DFT results

bare TiN(100), reaction [C6H5N]H* + Mn(iPr-amd)2 → [C6H5N]Mn(iPr-amd)* + HiPr-amd (Mn(iPr-amd)2 = bis(N,N'-diisopropylacetamidinato)manganese) at a full inhibitor layer of aniline (bound by aniline → C6H6N* + ½ H2; 4.5 per nm²), less one molecule per cell,, 1.78 nm² cell by optB88-vdW//r2SCAN+rVV10 (remark: not checked against measurements; a higher saddle may lie on the way; an unconfirmed saddle) -> ΔETS (vs. separated reactants) 1.72 eV, activation energy Ea referenced to the adsorbed state 2.91 eV
bare C54 TiSi2(001) surface, H2 adsorbed on a full inhibitor layer of acetylacetone (enol) (bound by Hacac → C5H7O2* + H*; 2.6 per nm²), 1.57 nm² surface unit cell by RPBE//r2SCAN+rVV10 (remark: r2SCAN+rVV10 missed its lab check on layers' densities and losses; the slab has a lower form) -> molecular adsorption energy (negative if bound) 0.02 eV
H-passivated Ge(100)-2×1 with each dimer atom bonded to one H, reaction MoF6 → MoF5* + F*, A = 1.28 nm², P = 10 Pa by transition-state theory on HSE06-D3(BJ)//r2SCAN+rVV10 (remark: r2SCAN+rVV10 missed its lab check on sticking probabilities; a structure isn't fully relaxed; an electron probably moves on adsorption; its electronic state is in doubt; the product can fall back, so it assumes a further step that takes 1 s; with estimated vibrations) -> log10 of the site-normalized net reaction rate in s⁻¹ at 150 °C, with competing channels neglected -14.7, log10 of the site-normalized net reaction rate in s⁻¹ at 250 °C, with competing channels neglected -14.3, log10 of the site-normalized net reaction rate in s⁻¹ at 350 °C, with competing channels neglected -13.9, log10 of the site-normalized net reaction rate in s⁻¹ at 450 °C, with competing channels neglected -13.7
disordered RuO2 layer on Ru(0001), with 3.8 OH per nm² (a model of ruthenium's native oxide), carrying the product of O-H* + MoO2Br2 → O-MoO2Br* + HBr, reaction MoO2Br* + H2 → MoHOBr(OH)*, A = 1.57 nm², P = 10 Pa by transition-state theory on optB88-vdW//r2SCAN+rVV10 (remark: not checked against measurements; its electronic state is in doubt; one patch of a glass that a learned potential made; with estimated vibrations) -> lg(k/s⁻¹) for the reaction starting from the adsorbed state, 250 °C -2.1
amorphous MoO3 with 4.1 OH per nm² (a model of molybdenum's native oxide), reaction Ru(EtCp)2 → C14H17Ru* + H* (by C-H scission; Ru(EtCp)2 = bis(ethylcyclopentadienyl)ruthenium) at a full inhibitor layer of acetic acid (bound by AcOH + OH* → C2H3O2* + H2O; 4.1 per nm²), 1.46 nm² cell, gas at 10 Pa by transition-state theory on rev-vdW-DF2//r2SCAN+rVV10 (remark: not checked against measurements; a structure isn't fully relaxed; one patch of a glass that a learned potential made; other bonds change too; the reference layer relaxed to a lower form; with estimated vibrations) -> common logarithm of the rate coefficient for the reverse process (per second) at 250 °C 10.0
amorphous SiO2 after drying, with exposed, strained Si and a free OH coverage of 1.4 per nm², reaction O-H* + Hf(MeCp)2Me(OMe) → O-Hf(MeCp)2Me* + MeOH (Hf(MeCp)2Me(OMe) = methoxo(methyl)bis(methylcyclopentadienyl)hafnium), 1.45 nm² surface unit cell by optB88-vdW//r2SCAN+rVV10 (remark: not checked against measurements; one patch of a glass that a learned potential made; the gaseous product is hardly bound there; the slab has a lower form) -> ΔEr for forming the adsorbed products from the non-interacting reactants -1.19 eV
bare Mo(110), Si(NCO)4 adsorbed on a full inhibitor layer of butanethiol (bound by BuSH → C4H9S* + ½ H2; 5.9 per nm²), less one molecule per cell,, 1.54 nm² cell, gas at 10 Pa by transition-state theory on optB88-vdW//r2SCAN+rVV10 (remark: not checked against measurements; with estimated vibrations) -> log10 θeq of the intact molecule at 250 °C, neglecting reactions -7.7
a-Al2O3 with a surface OH coverage of 7.2 per nm², tetrakis(dimethylamido)molybdenum adsorbed on a full inhibitor layer of acetic acid (bound by AcOH + OH* → C2H3O2* + H2O; 5.4 per nm²), 1.11 nm² surface unit cell by optB88-vdW//r2SCAN+rVV10 (remark: not checked against measurements; one patch of a glass that a learned potential made; the reference layer relaxed to a lower form; the slab has a lower form) -> molecular adsorption energy (negative if bound) -0.83 eV
bare Rh(111), reaction RuO4 → RuO3* + O*, 0.99 nm² cell by RPBE//r2SCAN+rVV10 (remark: r2SCAN+rVV10 missed its lab check on barriers; a bond of the adsorbed molecule is much longer than in the gas; a higher saddle may lie on the way; a lower path may exist; its electronic state is in doubt; r2SCAN+rVV10's magnetism here may be an artefact) -> activation energy Ea referenced to the adsorbed state 0.02 eV
Si(100)-(2×1), with one H on each dimer atom, carrying the product of Mo(PhEt)2 → Mo(PhEt)* + PhEt (with further changes of bonds), reaction MoH2(PhEt)* + H2 → MoH3(PhEt·H)*, 1.18 nm² surface unit cell by optB88-vdW//r2SCAN+rVV10 (remark: not checked against measurements; the precursor's own reaction is doubtful) -> ΔEr for forming the adsorbed products from the non-interacting reactants 0.44 eV
hydroxylated (-111) surface of monoclinic HfO2 with terminal and bridging OH coverages of 2.3 and 2.3 nm⁻², respectively, reaction O-[C3H9Si]* + HfCl4 → O-HfCl3* + [C3H9Si]Cl at a full inhibitor layer of (dimethylamino)trimethylsilane (bound by SiMe3(NMe2) + H* → SiC3H9* + C2H7N; 3.1 per nm²), A = 1.31 nm², P = 10 Pa by transition-state theory on optB88-vdW//r2SCAN+rVV10 (remark: not checked against measurements; a higher saddle may lie on the way; with estimated vibrations) -> Arrhenius parameter Ea for the rate constant from the adsorbed state at 250 °C 2.61 eV, lg(k/s⁻¹) for the reaction starting from the adsorbed state, 250 °C -14.0, lg of the reactive collision probability at the surface at 250 °C -27.4
clean Ru(0001) surface, reaction Ir(MeCp)(chd) → Ir(chd)* + MeCp* (Ir(MeCp)(chd) = (1,3-cyclohexadiene)(methylcyclopentadienyl)iridium), 1.01 nm² surface unit cell by rev-vdW-DF2//r2SCAN+rVV10 (remark: r2SCAN+rVV10 missed its lab check on barriers; a higher saddle may lie on the way; crowded by its periodic images; the adsorbed molecule has a nearly broken bond) -> activation energy Ea referenced to the adsorbed state 0.18 eV
amorphous WO3 with 4.1 OH per nm² (a model of tungsten's native oxide), reaction Mo(MeCp)(CO)2(NO) → Mo(CO)2(NO)* + MeCp* (Mo(MeCp)(CO)2(NO) = dicarbonyl(methylcyclopentadienyl)(nitrosyl)molybdenum), 1.46 nm² cell, gas at 10 Pa by transition-state theory on optB88-vdW//r2SCAN+rVV10 (remark: r2SCAN+rVV10 missed its lab check on sticking probabilities; from a constrained structure, not a true saddle; one patch of a glass that a learned potential made; with estimated vibrations) -> lg(k/s⁻¹) for the reaction starting from the adsorbed state, 250 °C 0.1
bare Ta(110), MoCl5 adsorbed on a full inhibitor layer of aniline (bound by aniline → C6H6N* + ½ H2; 2.4 per nm²), 1.23 nm² cell by r2SCAN+rVV10 (remark: the adsorbed precursor is ionized, so this holds only at about one per cell) -> smallest separation between an Cl atom of the molecule and an H atom of an inhibitor 2.44 Å, vertical position of the precursor's Mo atom relative to the topmost non-hydrogen atom of the unperturbed layer, positive above 2.8 Å, Bader charge of the adsorbate -0.89 e
bare TaN(100), cubic phase, distorted, reaction MoO2Cl2 → MoOCl2* + O* at a full inhibitor layer of aniline (bound by aniline → C6H6N* + ½ H2; 3.9 per nm²), 1.54 nm² surface unit cell by rev-vdW-DF2//r2SCAN+rVV10 (remark: not checked against measurements; from a constrained structure, not a true saddle; its electronic state is in doubt; other bonds change too; the adsorbed precursor is ionized, so this holds only at about one per cell; the ideal slab's distortion is peculiar to this cell) -> activation energy Ea referenced to the adsorbed state 0.40 eV
hydroxylated hexagonal La2O3(0001) slab with a surface OH concentration of 10.0 nm⁻², tricarbonyl(trimethylenemethane)ruthenium adsorbed, 1.20 nm² surface unit cell by r2SCAN+rVV10 (remark: includes a rearrangement of the surface; the slab has a lower form; the surface has many forms, and lower ones may exist) -> adsorption-induced dipole moment per cell, positive if its positive end points away from the surface -0.15 e Å, zero-point energy (ZPE) contribution to the adsorption energy 0.02 eV, entropy change on adsorption (harmonic approximation, 250 °C, 1 bar) -176 J/(mol K)
bare Co(0001), reaction CoCp(CO)2 → Co(CO)2* + C5H5* (CoCp(CO)2 = dicarbonyl(cyclopentadienyl)cobalt) at a full inhibitor layer of acetylacetone (enol) (bound by Hacac → C5H7O2* + ½ H2; 2.7 per nm²), less one molecule per cell,, 1.47 nm² cell by r2SCAN+rVV10 (remark: not checked against measurements; other bonds change too) -> ΔEr for forming the adsorbed products from the non-interacting reactants -1.55 eV
amorphous TiO2 with 4.1 OH per nm² after the reaction O-H* + Ru(EtCp)(NC4H4) → O-Ru(EtCp)* + pyrrole, reaction Ru(EtCp)* + H2 → RuH* + EtCpH, A = 1.46 nm², P = 10 Pa by transition-state theory on rev-vdW-DF2//r2SCAN+rVV10 (remark: not checked against measurements; from a constrained structure, not a true saddle; one patch of a glass that a learned potential made; with estimated vibrations) -> Arrhenius parameter Ea for the rate constant from the adsorbed state at 250 °C 1.57 eV, lg(k/s⁻¹) for the reaction starting from the adsorbed state, 250 °C -0.7, lg of the reactive collision probability at the surface at 250 °C -15.2
wurtzite CoO(0001) with 5.7 bridging OH per nm² (a model of native cobalt oxide), reaction O-H* + Mo(cht)(CO)3 → O-Mo(CO)3(cht·H)* (Mo(cht)(CO)3 = tricarbonyl(cycloheptatriene)molybdenum), A = 1.40 nm², P = 10 Pa by transition-state theory on optB88-vdW//r2SCAN+rVV10 (remark: r2SCAN+rVV10 missed its lab check on sticking probabilities; includes a rearrangement of the surface; the adsorbed molecule has a nearly broken bond; this method nearly closes the oxide's gap; with estimated vibrations) -> lg(k/s⁻¹) for the reaction starting from the adsorbed state, 250 °C -1.4
clean W(110) surface, reaction Hf(MeCp)2Me(OMe) → C14H19HfO* + H* (by C-H scission; Hf(MeCp)2Me(OMe) = methoxo(methyl)bis(methylcyclopentadienyl)hafnium) at a full inhibitor layer of butanethiol (bound by BuSH → C4H9S* + ½ H2; 6.1 per nm²), A = 1.48 nm², P = 10 Pa by transition-state theory on rev-vdW-DF2//r2SCAN+rVV10 (remark: not checked against measurements; from a constrained structure, not a true saddle; the final products' energy is unknown; with estimated vibrations) -> log10 of the site-normalized net reaction rate in s⁻¹ at 150 °C, with competing channels neglected -89.8, log10 of the site-normalized net reaction rate in s⁻¹ at 250 °C, with competing channels neglected -73.4, log10 of the site-normalized net reaction rate in s⁻¹ at 350 °C, with competing channels neglected -62.3
clean Cu(111) surface, reaction C2F3O2* → C2F3O* + O* at a full inhibitor layer of CF3COOH (bound by CF3COOH → C2O2F3* + ½ H2; 6.1 per nm²), 1.48 nm² surface unit cell by transition-state theory on rev-vdW-DF2//r2SCAN+rVV10 (remark: r2SCAN+rVV10 missed its lab check on layers' densities and losses; faster ways of decomposing weren't searched; other bonds change too; the product can fall back, so it assumes a further step that takes 1 s; the products may lie far above their lowest places; with estimated vibrations) -> log10 of the site-normalized net reaction rate in s⁻¹ at 150 °C, with competing channels neglected -22.2, log10 of the site-normalized net reaction rate in s⁻¹ at 250 °C, with competing channels neglected -18.0, log10 of the site-normalized net reaction rate in s⁻¹ at 350 °C, with competing channels neglected -15.2, log10 of the site-normalized net reaction rate in s⁻¹ at 450 °C, with competing channels neglected -13.1
β-Si3N4(0001) with 6.0 OH and 6.0 NH per nm², carrying the product of O-H* + Mo(NtBu)2(NMe2)2 → O-Mo(NtBu)2(NMe2)* + HNMe2, reaction Mo(NtBu)2(NMe2)* + H2 → MoH(NtBu)(NHtBu)(NMe2)*, A = 1.50 nm², P = 10 Pa by transition-state theory on rev-vdW-DF2//r2SCAN+rVV10 (remark: not checked against measurements; a lower path may exist; the precursor's own reaction is doubtful; the product can fall back, so it assumes a further step that takes 1 s; the slab has a lower form; with estimated vibrations) -> log10 of the site-normalized net reaction rate in s⁻¹ at 150 °C, with competing channels neglected -14.8, log10 of the site-normalized net reaction rate in s⁻¹ at 250 °C, with competing channels neglected -13.1, log10 of the site-normalized net reaction rate in s⁻¹ at 350 °C, with competing channels neglected -12.9, log10 of the site-normalized net reaction rate in s⁻¹ at 450 °C, with competing channels neglected -12.8
clean Pt(111) surface, reaction Ru(cymene)(chd) → Ru(chd)* + cymene* (Ru(cymene)(chd) = (1,3-cyclohexadiene)(p-cymene)ruthenium), 1.07 nm² surface unit cell by optB88-vdW//r2SCAN+rVV10 (remark: not checked against measurements; its electronic state is in doubt) -> ΔEr for forming the adsorbed products from the non-interacting reactants -2.96 eV